Simulation summary

Task: estimate the r2SCAN+rVV10 result for N in place of O at the 180° domain wall on (100) in polar orthorhombic (Pca21) Hf0.5Zr0.5O2 (with the tetragonal pattern kept and the polar layers in register, cations ordered in planes that alternate along c, charge -1, defect at (0.25, 0.25, 0.25) of the non-polar parent's cell, 4-fold O site, one defect per 51 Å² of wall) (remark: not checked against measurements; the fixed cell favours places midway through a step; uncorrected for its images' field, which can attract the wall).
Answer: defect–domain-wall binding energy (positive = attractive) -0.018 eV

Task: estimate the LDA on r2SCAN+rVV10 geometries result for V_O at the 180° (100) DW in polar o-phase HfO₂ (Pca2_1) (with the tetragonal pattern reversed and the polar layers in register, charge 0, defect at (0.25, 0.25, 0.25) of the non-polar parent's cell, 4-fold O site, one defect per 51 Å² of wall) (remark: not checked against measurements).
Answer: defect–domain-wall binding energy (positive = attractive) 0.107 eV and unsigned energy difference of the defect between the two domains 0.000 eV

Task: estimate the HSE06 on r2SCAN+rVV10 geometries result for an interstitial O at the 180° domain wall on (010) in polar orthorhombic (Pca21) Hf0.5Zr0.5O2 (tetragonal displacement pattern kept, in-register polar layers, alternating cation planes normal to c, defect charge state -2, fractional position (0, 0, 0.5) in the nonpolar parent structure, one defect for every 53 Å² of wall) (remark: not checked against measurements; the defect partly reverses its neighbours; the defect changes its form as the wall passes; a layer can be half reversed, so the wall's places are only nominal; the extra O can hold its layer partly reversed; the wall slides freely from some places; the wall is held partway through a step, so it depends on the defects' spacing; uncorrected for its images' field, which can attract the wall).
Answer: defect–domain-wall binding energy (positive = attractive) 0.165 eV

Task: estimate the PBEsol on r2SCAN+rVV10 geometries result for Si dopant on the Hf site at the 180° (100) domain wall in orthorhombic Pca2_1 HfO₂ (tetragonal mode preserved across the wall, polar layers in registry, charge state 0, defect at (0.5, 0, 0.5) in the nonpolar parent cell, one defect per 51 Å² of wall) (remark: not checked against measurements; the wall slides freely from some places; the fixed cell favours places midway through a step).
Answer: defect–domain-wall binding energy (positive = attractive) 1.069 eV

Task: estimate the PBEsol on r2SCAN+rVV10 geometries result for F dopant on the O site at the 180° (100) domain wall in orthorhombic Pca2_1 HfO₂ (with the tetragonal pattern reversed and the polar layers in register, charge +1, defect at (0.25, 0.75, 0.25) of the non-polar parent's cell, 3-fold O site, one defect per 51 Å² of wall) (remark: not checked against measurements; the wall slides freely from some places; uncorrected for its images' field, which can attract the wall).
Answer: defect–domain-wall binding energy (positive = attractive) 0.280 eV

Task: estimate the r2SCAN on r2SCAN+rVV10 geometries result for Mg dopant on the Al sublattice at the (213̄0)-plane 180° domain wall in wurtzite AlN (IDB* wall with kinks 2½ cells apart that move as it steps, under +2% biaxial strain transverse to the polar axis, one defect of charge -1 per 82 Å² of wall) (remark: not checked against measurements; uncorrected for its images' field, which can attract the wall).
Answer: defect–domain-wall binding energy (positive = attractive) 0.094 eV and unsigned energy difference of the defect between the two domains 0.000 eV

Task: estimate the r2SCAN+rVV10 result for an Y_Zr + V_O complex at the (010)-plane 180° domain wall in Pca2₁ orthorhombic ZrO₂ (tetragonal distortion in antiphase across a Pbca-like boundary, polar layers not offset, net charge +1, pair at nonpolar parent coordinates (0, 0, 0) and (0.25, -0.25, 0.25), O site of coordination number 3, 54 Å² of boundary per pair) (remark: not checked against measurements; the defect's form is only metastable; uncorrected for its images' field, which can attract the wall).
Answer: defect–domain-wall binding energy (positive = attractive) 0.019 eV and unsigned energy difference of the defect between the two domains 0.000 eV

Q: What does HSE06 on r2SCAN+rVV10 geometries give for Y in place of Hf at the 180° domain wall on (010) in polar orthorhombic (Pca21) Hf0.5Zr0.5O2 (with the tetragonal pattern kept and the polar layers in register, cations ordered in planes that alternate along c, charge -1, defect at (0, 0, 0) of the non-polar parent's cell, one defect per 53 Å² of wall) (remark: not checked against measurements; the wall is held partway through a step, so it depends on the defects' spacing; uncorrected for its images' field, which can attract the wall)?
A: The defect–domain-wall binding energy (positive = attractive) is 0.081 eV.

Task: estimate the PBEsol on r2SCAN+rVV10 geometries result for F in place of O at the 180° domain wall on (010) in polar orthorhombic (Pca21) Hf0.5Zr0.5O2 (with the tetragonal pattern kept and the polar layers in register, cations ordered in planes that alternate along c, charge +1, defect at (0.25, 0.75, 0.25) of the non-polar parent's cell, 3-fold O site, one defect per 53 Å² of wall) (remark: not checked against measurements; uncorrected for its images' field, which can attract the wall).
Answer: defect–domain-wall binding energy (positive = attractive) -0.002 eV and unsigned energy difference of the defect between the two domains 0.012 eV

Q: What does r2SCAN on r2SCAN+rVV10 geometries give for Sc in place of Al paired with O in place of N at the 180° domain wall on (11-20) in wurtzite AlN (the armchair inversion boundary, charge +1, defect at (0.333, 0.667, 0) and (-0.333, 0.333, 0) of the non-polar parent's cell, one defect per 107 Å² of wall) (remark: not checked against measurements; uncorrected for its images' field, which can attract the wall)?
A: The defect–domain-wall binding energy (positive = attractive) is 0.143 eV and the unsigned energy difference of the defect between the two domains is 0.000 eV.

Q: What does r2SCAN on r2SCAN+rVV10 geometries give for N dopant on the O site at the 180° (010) domain wall in orthorhombic Pca2_1 HfO₂ (tetragonal motif maintained across the boundary, polar layers not offset, defect with charge -1 at (0.25, 0.75, 0.25) in the paraelectric parent cell, O site in 3-fold coordination, 53 Å² of boundary per defect) (remark: not checked against measurements; the wall is held partway through a step, so it depends on the defects' spacing; uncorrected for its images' field, which can attract the wall)?
A: The defect–domain-wall binding energy (positive = attractive) is 0.110 eV.

Task: estimate the r2SCAN+rVV10 result for Sc dopant on the Al sublattice at the (213̄0)-plane 180° domain wall in wurtzite AlN (stepped IDB* (a kink each 2½ cells), propagating through movement of those kinks, net defect charge 0, one defect in each 82 Å² of wall) (remark: not checked against measurements).
Answer: defect–domain-wall binding energy (positive = attractive) 0.075 eV and unsigned energy difference of the defect between the two domains 0.000 eV